According to MGGAC, a (100)-oriented surface of As2 Pd1 Zr1 (P4/nmm) (9.7-Å-thick slab) has a DOS within ~0.2 eV of EF of 0.483 states/eV per atom.